First-principles data

| compound | space group | method | shear modulus of elasticity [GPa] | modulus of elasticity in tension [GPa] |
|---|---|---|---|---|
| TlBa2Cr2F11 | I4/mmm, tetragonal | r²SCAN+U | 13 | 35 |
| WTeSe | C2/m | r²SCAN+rVV10 | 25 | 63 |
| CaMn2O4 | Pbcm, orthorhombic | r²SCAN+U | 79 | 196 |
| CsNi2F6 | Fd-3m, cubic | r²SCAN+U | 34 | 87 |
| Sn3Ge | P-4m2, tetragonal | r²SCAN | 29 | 73 |
| Zr2GaN | P63/mmc, hexagonal | r²SCAN | 99 | 244 |
| Zn4BeS5 | I-4, tetragonal | r²SCAN | 41 | 105 |
| magnesium hexafluorostannate (MgSnF6) | R-3, rhombohedral | r²SCAN | 31 | 63 |
| Sr2InN | Cmcm, orthorhombic | r²SCAN | 25 | 62 |
| pyrite-type MgSe2 | Pa-3, cubic | r²SCAN+rVV10 | 35 | 87 |
| Cu2NiSiO5 | C2/c, monoclinic | r²SCAN+U | 39 | 104 |
| 3R-LaCuO2 | - | r²SCAN+U | 27 | 75 |
| Ga2AlAsTe3 | Cm | r²SCAN+rVV10 | 27 | 67 |
| B2 ScAl | - | r²SCAN | 47 | 119 |
| Ba2CoGe2O7 | C2/c | r²SCAN+U | 29 | 77 |
| Pr2IrSi3 | P6/mmm, hexagonal | r²SCAN | 69 | 171 |
| Rb2AgVS4 | Fddd, orthorhombic | r²SCAN+rVV10 | 10 | 25 |
| CuAlTeSe | I212121, orthorhombic | r²SCAN+rVV10 | 29 | 74.7 |
| BaHo2Te4 | Pnma, orthorhombic | r²SCAN+rVV10 | 24 | 61 |
| LiY2AlO | P4/mmm, tetragonal | r²SCAN | 60 | 144 |
| SrH(OH) | P4/nmm, tetragonal | r²SCAN | 34 | 84 |
| CuC2N2H10Cl4 | P21/c, monoclinic | r²SCAN+rVV10 | 11 | 29 |
| NbRhSn | F-43m, cubic | r²SCAN | 71 | 186 |
| Ti2ZnN | Cmcm, orthorhombic | r²SCAN | 111 | 273 |